DFT results

Q: What does r²SCAN give for silicon segregated at the Ir(111)∥TiN(001) coincidence interface (solute on the most compressed Ir site, one per 1.02 nm², 16:11 cell match, 4.3° rotation, TiN strain 3.6% and 0.3%) (remark: not checked against measurements; an idealized interface, with no sites tried inside the TiN)?
A: The E_seg vs. substitutional solute in bulk Ir (E_seg < 0: segregation favored) is -0.23 eV.

Q: What does r²SCAN give for a complex of silicon-site magnesium and silicon-site titanium in β-Si3N4 (P6_3/m, #176) (charge -2, atom: N with 1 Si at 1.66 Å, 1 Ti at 1.77 Å and 1 Mg at 1.95 Å, 1.8 Å from the defect)?
A: The ground-state Bader charge of N is -1.87 e and the Bader charge difference Δq of N (defective minus pristine crystal) is 0.44 e.

Q: What does DD-r2SCAN give for titanium-site nickel in anatase (TiO2) (μ_tot(q = +2) = 2 μB, μ_tot(q = +1) = 1 μB) (remark: the same atoms are lower as another defect; the host also self-traps holes; from an extrapolated curve; such barriers missed their lab check, and real ones can be far lower)?
A: The Eb,p (classical, CC diagram, q = +1 before capture) is 0.03 eV and the Marcus barrier height for hole trapping at the defect with charge +1 is 0.03 eV.

Task: estimate the r²SCAN result for Pd solute atom at a CSL interface of Cu(111) and Ti(0001) (area per solute 0.66 nm², surface cell ratio 4:3, relative rotation 30°, residual Ti strain -0.6% / -0.6%) (remark: this method missed its lab check; an idealized interface, with no sites tried inside the Ti; the conductor would break within itself first).
Answer: free-surface minus interface segregation energy per solute atom (Rice-Wang, negative = embrittling), with the solute on the Ti fracture surface -0.04 eV and solute-induced change in work of separation, with the solute on the Ti side after fracture -0.01 J/m²